Simulation summary

1. Ti3MoNi2 (space group P4/mmm): r2SCAN formation energy -0.28 eV per atom